DFT results

We ran PBEsol on HSE06 bands + spin-orbit coupling on Mg3HgS4 in Cmmm and found that its electron mobility at 300 K (mean over directions) is 158.0 cm²/(V s) and its hole mobility at 300 K (mean over directions) is 18.27 cm²/(V s).

When Al2CS in P-4m2 (+6.75% shear strain between [001] and [110]) is calculated with PBEsol on HSE06 bands + spin-orbit coupling, the electron mobility at 300 K (mean over directions) is 734.6 cm²/(V s) and the hole mobility at 300 K (mean over directions) is 151.3 cm²/(V s).

When InAl3N4 in Amm2 (-1.6% uniaxial strain along [100]) is calculated with PBEsol on HSE06 bands + spin-orbit coupling, the electron mobility at 300 K (mean over directions) is 1002 cm²/(V s), the electron mobility at 300 K (along the stress) is 880.2 cm²/(V s), the electron mobility at 300 K (across the stress, on average) is 1063 cm²/(V s), the hole mobility at 300 K (mean over directions) is 75.78 cm²/(V s), the hole mobility at 300 K (along the stress) is 173.1 cm²/(V s) and the hole mobility at 300 K (across the stress, on average) is 27.13 cm²/(V s).

When bct elemental silicon in I4/mmm (+1.5% uniaxial strain along [001]) is calculated with PBEsol on HSE06 bands + spin-orbit coupling (remark: doubtful), the electron mobility at 300 K (mean over directions) is 1078 cm²/(V s), the electron mobility at 300 K (along the stress) is 2428 cm²/(V s), the electron mobility at 300 K (across the stress, on average) is 402.9 cm²/(V s), the hole mobility at 300 K (mean over directions) is 824.8 cm²/(V s), the hole mobility at 300 K (along the stress) is 577.9 cm²/(V s) and the hole mobility at 300 K (across the stress, on average) is 948.2 cm²/(V s). When Si (phase not stated) is measured, the hole mobility is 500 cm²/(V s) (300 K, doping 1e15 cm-3). When unstrained Si (diamond cubic, Fd-3m) is measured, the electron mobility is 1450 cm²/(V s) (approximate).

When antifluorite disodium sulfide in Fm-3m is calculated with PBEsol on HSE06 bands + spin-orbit coupling, the electron mobility at 300 K (mean over directions) is 88.98 cm²/(V s).

We ran PBEsol on HSE06 bands + spin-orbit coupling on NaAgSe in F-43m and found that its electron mobility at 300 K (mean over directions) is 323.6 cm²/(V s).

We ran PBEsol on HSE06 bands + spin-orbit coupling on ZrRhSb in F-43m (+1% biaxial strain in the (110) plane) and found that its electron mobility at 300 K (mean over directions) is 29.80 cm²/(V s), its electron mobility at 300 K (in the strained plane, on average) is 30.56 cm²/(V s), its electron mobility at 300 K (normal to the strained plane) is 28.29 cm²/(V s), its hole mobility at 300 K (mean over directions) is 215.1 cm²/(V s), its hole mobility at 300 K (in the strained plane, on average) is 151.9 cm²/(V s) and its hole mobility at 300 K (normal to the strained plane) is 341.3 cm²/(V s).

When AlBNP in P3m1 (+0.75% biaxial strain in the (0001) plane) is calculated with PBEsol on HSE06 bands + spin-orbit coupling, the electron mobility at 300 K (mean over directions) is 524.6 cm²/(V s), the electron mobility at 300 K (in the strained plane, on average) is 459.4 cm²/(V s), the electron mobility at 300 K (normal to the strained plane) is 654.9 cm²/(V s), the hole mobility at 300 K (mean over directions) is 183.3 cm²/(V s), the hole mobility at 300 K (in the strained plane, on average) is 250.9 cm²/(V s) and the hole mobility at 300 K (normal to the strained plane) is 48.05 cm²/(V s).

We ran PBEsol on HSE06 bands + spin-orbit coupling on CsRbCa2As2 in P4mm and found that its electron mobility at 300 K (mean over directions) is 130.3 cm²/(V s), its electron mobility at 300 K (in the basal plane) is 134.6 cm²/(V s) and its electron mobility at 300 K (along c) is 121.6 cm²/(V s).

We ran PBEsol on HSE06 bands + spin-orbit coupling on LiZrPtIn in F-43m (+1% biaxial strain in the (001) plane) and found that its electron mobility at 300 K (mean over directions) is 36.88 cm²/(V s), its electron mobility at 300 K (in the strained plane, on average) is 36.96 cm²/(V s), its electron mobility at 300 K (normal to the strained plane) is 36.72 cm²/(V s), its hole mobility at 300 K (mean over directions) is 36.70 cm²/(V s), its hole mobility at 300 K (in the strained plane, on average) is 34.76 cm²/(V s) and its hole mobility at 300 K (normal to the strained plane) is 40.58 cm²/(V s).

When MgZrN2 in R-3m (+1% biaxial strain in the (0001) plane) is calculated with PBEsol on HSE06 bands + spin-orbit coupling, the electron mobility at 300 K (mean over directions) is 261.1 cm²/(V s), the electron mobility at 300 K (in the strained plane, on average) is 265.5 cm²/(V s), the electron mobility at 300 K (normal to the strained plane) is 252.4 cm²/(V s), the hole mobility at 300 K (mean over directions) is 51.67 cm²/(V s), the hole mobility at 300 K (in the strained plane, on average) is 31.60 cm²/(V s) and the hole mobility at 300 K (normal to the strained plane) is 91.82 cm²/(V s).

When Mg2SeTe in R3m is calculated with PBEsol on HSE06 bands + spin-orbit coupling, the electron mobility at 300 K (mean over directions) is 321.6 cm²/(V s), the electron mobility at 300 K (in the basal plane) is 313.2 cm²/(V s), the electron mobility at 300 K (along c) is 338.5 cm²/(V s), the hole mobility at 300 K (mean over directions) is 36.74 cm²/(V s), the hole mobility at 300 K (in the basal plane) is 53.94 cm²/(V s) and the hole mobility at 300 K (along c) is 2.360 cm²/(V s).

We ran PBEsol on HSE06 bands + spin-orbit coupling on B4 magnesium selenide (+0.75% uniaxial strain along [1-100]) and found that its electron mobility at 300 K (mean over directions) is 290.7 cm²/(V s), its electron mobility at 300 K (along the stress) is 302.7 cm²/(V s), its electron mobility at 300 K (across the stress, on average) is 284.7 cm²/(V s), its hole mobility at 300 K (mean over directions) is 20.10 cm²/(V s), its hole mobility at 300 K (along the stress) is 11.38 cm²/(V s) and its hole mobility at 300 K (across the stress, on average) is 24.45 cm²/(V s).

We ran PBEsol on HSE06 bands + spin-orbit coupling on GeGaAsS in P3m1 and found that its electron mobility at 300 K (mean over directions) is 517.3 cm²/(V s), its electron mobility at 300 K (in the basal plane) is 509.3 cm²/(V s), its electron mobility at 300 K (along c) is 533.3 cm²/(V s), its hole mobility at 300 K (mean over directions) is 173.9 cm²/(V s), its hole mobility at 300 K (in the basal plane) is 64.22 cm²/(V s) and its hole mobility at 300 K (along c) is 393.4 cm²/(V s).

We ran PBEsol on HSE06 bands + spin-orbit coupling on Al3PAs2 in I-4m2 (+2% biaxial strain in the (001) plane) and found that its electron mobility at 300 K (mean over directions) is 564.5 cm²/(V s), its electron mobility at 300 K (in the strained plane, on average) is 712.5 cm²/(V s), its electron mobility at 300 K (normal to the strained plane) is 268.5 cm²/(V s), its hole mobility at 300 K (mean over directions) is 321.2 cm²/(V s), its hole mobility at 300 K (in the strained plane, on average) is 266.9 cm²/(V s) and its hole mobility at 300 K (normal to the strained plane) is 430.0 cm²/(V s).

We ran PBEsol on HSE06 bands + spin-orbit coupling on B8 magnesia and found that its electron mobility at 300 K (mean over directions) is 291.7 cm²/(V s), its electron mobility at 300 K (in the basal plane) is 281.9 cm²/(V s) and its electron mobility at 300 K (along c) is 311.2 cm²/(V s). In experiments on MgO (Fm-3m), the electron mobility is 10 cm²/(V s).